Calculated properties

formula	system	method	remark	¹⁷⁷Hf isotropic hyperfine parameter a_iso [MHz]	¹⁷⁷Hf anisotropic hyperfine parameter b (A∥ = a + 2b) [MHz]
ferroelectric orthorhombic hafnium oxide	complex formed by Zr replacing Hf and Y replacing Hf, charge +1, spin 1, about C1 symmetry, nucleus: Hf with 7 O at 2.05 to 2.21 Å, 4.2 Å from the atom with the most spin	DD-PBE0 on HSE06 geometries	the electron may be partly the host's own; the isotropic part lacks core polarization	-10.8	0.34